DFT results

Formula & Symmetry & Case & Functional & Remark & Maximum zone-center phonon frequency (no LO-TO splitting) [cm^-1] \\
\hline
Al$_3$InN$_4$ & Pm$\bar{3}$m, No. 221 & uniaxially strained by -3% along [110] & PET-OMat-S (machine-learned potential) & without LO-TO splitting & 786 \\